Calculated properties

Ni5Si in No. 65, spins alternating (100) planes | r2SCAN | N(E) within ~0.4 eV of EF: 1.024 states/eV per atom | maximum site-projected spin moment: 0.222 μ_B | ΔE relative to the ferromagnetic (FM) start: 14.83 meV per Ni atom
SnAl2SrBa2O9 in No. 164, +2.25% biaxial strain in the (0001) plane | SCAN (remark: doubtful: the average over energy may be far from the value at the Fermi level itself, and can even change the other way) | N(E) within ~0.4 eV of EF: 0.680 states/eV per atom
GaAl2Ir3Sr3Ba3 in No. 8, -1.6% uniaxial strain along [010] | PBEsol | N(E) within ~0.4 eV of EF: 0.826 states/eV per atom | strain energy Es: 0.803 meV/atom | σ (uniaxial, tension positive): -0.500 GPa
TaNbC2 in Cm | LDA | N(E) within ~0.4 eV of EF: 0.340 states/eV per atom